## LiAgInF5 (C2/c), (011) face
HSE06, as a correction to r²SCAN+rVV10 results
remark: a learned potential puts a cut that couldn't be used 0.12 J/m² lower
ionisation energy calculated with HSE06: 8.16 eV
EA (HSE06): 4.13 eV

## bismuth triazide (Bi(N3)3) (P-1), (100) face
HSE06, as a correction to r²SCAN+rVV10 results
ionisation energy calculated with HSE06: 7.07 eV
EA (HSE06): 3.77 eV

## Mg2HgTe3 (Imm2), (010) face
HSE06, as a correction to r²SCAN+rVV10 results
ionisation energy calculated with HSE06: 5.95 eV
EA (HSE06): 3.91 eV

## β-gallium selenide, (0001) face
HSE06, as a correction to r²SCAN+rVV10 results
ionisation energy calculated with HSE06: 5.35 eV
EA (HSE06): 3.59 eV
experiment: GaSe (phase not stated): ionisation energy = 5.4 eV, electron affinity = 3.35 eV